DFT results

Task: estimate the r2SCAN shifted to the HSE06 gap result for Li3Pm2TbSe6 (C2/m).
Answer: n(589 nm, E ⊥ ab) 2.58, RI at 589 nm (along a) 2.73 and refractive index for 589 nm light polarised parallel to the b-axis 2.73

Task: estimate the r2SCAN+U shifted to the HSE06 gap result for ZnMnSi2O6 (C2/c).
Answer: refractive index at 589 nm in a direction 9° from the a axis 1.69, refractive index for 589 nm light polarised parallel to the b-axis 1.70 and refractive index (589 nm, nearly ⊥ ab plane) 1.74

Task: estimate the r2SCAN+rVV10 shifted to the HSE06 gap result for C10H10FeN4O10 (P-1).
Answer: refractive index at 589 nm in a direction 51° from the a axis 1.45, principal refractive index at 589 nm (25° from b) 1.78 and n (λ = 589 nm, E at 25° to c) 1.87

Task: estimate the r2SCAN shifted to the HSE06 gap result for LaBiCu2O2S2 (P4mm).
Answer: ordinary refractive index at 589 nm 3.01 and refractive index for 589 nm light polarised parallel to the c-axis 3.05

Q: What does r2SCAN+rVV10 shifted to the HSE06 gap give for C11H15N5O2 (P-1)?
A: The principal refractive index at 589 nm (40° from b) is 1.55, the n (λ = 589 nm, E at 3° to c) is 1.80 and the refractive index at 589 nm in a direction 26° from the a axis is 1.91.

Q: What does r2SCAN+rVV10 shifted to the HSE06 gap give for C6H12N6O10Zn (P-1)?
A: The refractive index at 589 nm in a direction 19° from the a axis is 1.54, the principal refractive index at 589 nm (7° from b) is 1.79 and the n (λ = 589 nm, E at 35° to c) is 1.89.

Q: What does r2SCAN+rVV10 shifted to the HSE06 gap give for Sc2S3 (P-3m1)?
A: The ordinary refractive index at 589 nm is 2.84 and the refractive index for 589 nm light polarised parallel to the c-axis is 2.55.

Task: estimate the r2SCAN+U+rVV10 shifted to the HSE06 gap result for C6H24Ba2N2NiO24 (P-1).
Answer: refractive index at 589 nm in a direction 55° from the a axis 1.49, n (λ = 589 nm, E at 4° to c) 1.63 and refractive index at 589 nm in a direction 40° from the a axis 1.67

Q: What does r2SCAN+rVV10 shifted to the HSE06 gap give for stannite Cu2CdSiTe4 (I-42m)?
A: The ordinary refractive index at 589 nm is 3.72 and the refractive index for 589 nm light polarised parallel to the c-axis is 3.92.

Q: What does r2SCAN shifted to the HSE06 gap give for NaPd2S3 (P-3m1)?
A: The ordinary refractive index at 589 nm is 3.22 and the refractive index for 589 nm light polarised parallel to the c-axis is 3.00.

Task: estimate the r2SCAN shifted to the HSE06 gap result for Na6UMo4O18 (P-1).
Answer: n (λ = 589 nm, E at 46° to c) 1.87, principal refractive index at 589 nm (28° from b) 1.88 and refractive index at 589 nm in a direction 42° from the a axis 1.89

Q: What does r2SCAN+rVV10 shifted to the HSE06 gap give for RbHgPuSe3 (Cmcm)?
A: The RI at 589 nm (along a) is 3.04, the refractive index for 589 nm light polarised parallel to the b-axis is 2.51 and the refractive index for 589 nm light polarised parallel to the c-axis is 2.96.

Task: estimate the r2SCAN+U shifted to the HSE06 gap result for SrMn4O8 (C2/m).
Answer: n (λ = 589 nm, E at 51° to c) 1.91, refractive index at 589 nm in a direction 13° from the a axis 2.18 and refractive index for 589 nm light polarised parallel to the b-axis 2.26

Q: What does r2SCAN shifted to the HSE06 gap give for Cs3Er(PO4)2 (P-3m1)?
A: The ordinary refractive index at 589 nm is 1.70 and the refractive index for 589 nm light polarised parallel to the c-axis is 1.68.

Task: estimate the r2SCAN+rVV10 shifted to the HSE06 gap result for Ba3Sb2Se7 (C2/c).
Answer: refractive index for 589 nm light polarised parallel to the b-axis 3.03, refractive index at 589 nm in a direction 36° from the a axis 3.06 and n (λ = 589 nm, E at 16° to c) 3.52

Task: estimate the r2SCAN shifted to the HSE06 gap result for Sr2SeO5 (I4mm).
Answer: ordinary refractive index at 589 nm 1.83 and refractive index for 589 nm light polarised parallel to the c-axis 1.75

Q: What does r2SCAN+rVV10 shifted to the HSE06 gap give for SrLaAuSeS2 (Cmcm)?
A: The RI at 589 nm (along a) is 2.82, the refractive index for 589 nm light polarised parallel to the b-axis is 2.74 and the refractive index for 589 nm light polarised parallel to the c-axis is 2.78.

Q: What does r2SCAN+U+rVV10 shifted to the HSE06 gap give for AlCrCl6 (C2)?
A: The n(589 nm, E ⊥ ab) is 1.88, the RI at 589 nm (along a) is 1.95 and the refractive index for 589 nm light polarised parallel to the b-axis is 1.95.

Task: estimate the r2SCAN+rVV10 shifted to the HSE06 gap result for BaSrAsCl (R3m).
Answer: ordinary refractive index at 589 nm 2.85 and refractive index for 589 nm light polarised parallel to the c-axis 2.73

Q: What does r2SCAN shifted to the HSE06 gap give for Sr3Al2ZrO8 (P-3m1)?
A: The ordinary refractive index at 589 nm is 1.84 and the refractive index for 589 nm light polarised parallel to the c-axis is 1.88.

Q: What does r2SCAN+rVV10 shifted to the HSE06 gap give for CsErNb6Br18 (P-31c)?
A: The ordinary refractive index at 589 nm is 2.22 and the refractive index for 589 nm light polarised parallel to the c-axis is 2.25.

Task: estimate the r2SCAN shifted to the HSE06 gap result for AgVF6 (C2/m).
Answer: n (λ = 589 nm, E at 20° to c) 2.31, refractive index for 589 nm light polarised parallel to the b-axis 2.63 and refractive index at 589 nm in a direction 47° from the a axis 2.63

Q: What does r2SCAN+rVV10 shifted to the HSE06 gap give for CaLaCuTe3 (Cmcm)?
A: The RI at 589 nm (along a) is 3.35, the refractive index for 589 nm light polarised parallel to the b-axis is 3.55 and the refractive index for 589 nm light polarised parallel to the c-axis is 3.47.

Q: What does r2SCAN+rVV10 shifted to the HSE06 gap give for Cs2KAg3As2 (R-3m)?
A: The ordinary refractive index at 589 nm is 3.32 and the refractive index for 589 nm light polarised parallel to the c-axis is 3.10.

Q: What does r2SCAN shifted to the HSE06 gap give for Rb2NiNp3O12 (R-3m)?
A: The ordinary refractive index at 589 nm is 2.16 and the refractive index for 589 nm light polarised parallel to the c-axis is 2.15.

Q: What does r2SCAN shifted to the HSE06 gap with spin–orbit coupling give for Yb(BH4)2 (P42/m)?
A: The ordinary refractive index at 589 nm is 1.90 and the refractive index for 589 nm light polarised parallel to the c-axis is 1.95.

Task: estimate the r2SCAN shifted to the HSE06 gap with spin–orbit coupling result for BaYbI4 (P2/m).
Answer: refractive index at 589 nm normal to the bc plane 1.88, refractive index for 589 nm light polarised parallel to the b-axis 2.05 and refractive index for 589 nm light polarised parallel to the c-axis 2.08

Q: What does r2SCAN+rVV10 shifted to the HSE06 gap give for Cs3Ge2Br3Cl4 (Imm2)?
A: The RI at 589 nm (along a) is 2.69, the refractive index for 589 nm light polarised parallel to the b-axis is 2.14 and the refractive index for 589 nm light polarised parallel to the c-axis is 2.11.

Task: estimate the r2SCAN+rVV10 shifted to the HSE06 gap result for GaAl4Sb5 (Imm2).
Answer: RI at 589 nm (along a) 3.89, refractive index for 589 nm light polarised parallel to the b-axis 3.85 and refractive index for 589 nm light polarised parallel to the c-axis 3.86

Task: estimate the r2SCAN+rVV10 shifted to the HSE06 gap result for Cs3Sb (P63/mmc).
Answer: ordinary refractive index at 589 nm 2.53 and refractive index for 589 nm light polarised parallel to the c-axis 3.08
As measured, Cs3Sb (phase not stated) has a refractive index of 3.81 (at 650 nm) and a refractive index of 3.61 (at 1064 nm).

Q: What does r2SCAN shifted to the HSE06 gap give for MgMo2O7 (P21)?
A: The n (λ = 589 nm, E at 45° to c) is 1.91, the refractive index at 589 nm in a direction 32° from the a axis is 1.95 and the refractive index for 589 nm light polarised parallel to the b-axis is 1.96.

Q: What does r2SCAN+rVV10 shifted to the HSE06 gap give for SrMgSbI (R-3m)?
A: The ordinary refractive index at 589 nm is 2.79 and the refractive index for 589 nm light polarised parallel to the c-axis is 2.68.